Calculated properties

tetragonal iron(III) fluoride (FeF3) in No. 136 / r2SCAN+U / maximum local magnetic moment: 4.06 μB / magnetisation μ0M: 0.00 T / ferromagnetic stabilization energy relative to the lowest competing magnetic order: -92 meV per magnetic atom; vs measured: FeF3 (R-3c): saturation magnetisation = 0.00402 T (300 K, weak ferromagnetic moment); FeF3 (pyrochlore, Fd-3m): ordered moment = 3.32 μB (for Fe, neutron diffraction)